Computed values

triclinic PtNa₂I₂Br₄ in P1̄ | r2SCAN+D3(BJ) | mean nearest-neighbour distance of Br: 2.499 Å
monoclinic IBrCl₂ in Cm | rVV10 | mean nearest-neighbour distance of Br: 2.436 Å
K2OsO2Br3Cl in Fmm2 | HSE06 hybrid DFT | mean nearest-neighbour distance of Br: 2.549 Å
monoclinic InTlCaBr₃Cl in Cm | r2SCAN meta-GGA | mean nearest-neighbour distance of Br: 2.900 Å | mean nearest-neighbour distance of Cl: 2.693 Å
triclinic Cu₂TlKBr₃Cl in P1 | r2SCAN meta-GGA | mean nearest-neighbour distance of Br: 2.261 Å
triclinic ordered SeIBr₀.₇₅Cl₀.₂₅ in P1 | r2SCAN+D3(BJ) | mean nearest-neighbour distance of Br: 2.536 Å
triclinic AuAgBr₂Cl₂ in P1̄ | r2SCAN+D3(BJ) | mean nearest-neighbour distance of Br: 2.454 Å
triclinic VCsOBrCl₃ in P1 | r2SCAN meta-GGA | mean nearest-neighbour distance of Br: 2.417 Å
orthorhombic Tl₂SBr₃Cl₃ in Fmm2 | HSE06 hybrid DFT | mean nearest-neighbour distance of Br: 2.477 Å
triclinic H₂InI₂Br₃ in P1 | r2SCAN+D3(BJ) | mean nearest-neighbour distance of Br: 2.176 Å
triclinic ordered RbGaBr₂.₅Cl₀.₅ in P1 | r2SCAN meta-GGA | mean nearest-neighbour distance of Br: 2.394 Å
monoclinic KBr₂ in C2/m | DFT (PBEsol) | mean nearest-neighbour distance of Br: 2.742 Å
monoclinic GaBr₂ in C2/m | rVV10 | mean nearest-neighbour distance of Br: 2.443 Å
triclinic ordered MoOBr₀.₅Cl₃.₅ in P1 | r2SCAN+D3(BJ) | mean nearest-neighbour distance of Br: 2.446 Å